{"compound": "hydroxylated wurtzite ZnO(0001), with 5.6 bridging OH per nm²", "system": "surface Zn atom (bonded to 4 O; 1.3 Å below the adsorbate-free surface's top heavy atom) beside intact adsorbed SiMe3(NMe2), coverage 0.92 per nm²", "method": "r2SCAN ΔSCF on r2SCAN+rVV10 geometries", "remark": "its lab check passed, but had no case like this; the slab has an unscreened polarization field; the slab's own field lowers the top's lines by roughly 0.2 eV against the substrate's; its calibration, in a metal, may not carry over; a bond of the surface opens", "E_B(Zn 2p3/2) (adsorbate-free surface E_vac = 0, calibrated to one experimental line) [eV]": 1024.34}